{"formula": "Ge4Se3S", "sg": "P-1", "case": "Ge-site Sb, ordered alloy, Wyckoff position 2i with 1 S and 2 Se neighbors at an average distance of 2.53 Å", "xc": "r²SCAN+rVV10", "d_min(Sb–Se), q = -1 [Å]": 2.68, "Δr(Sb) from the lattice site, q = -1 [Å]": 0.44}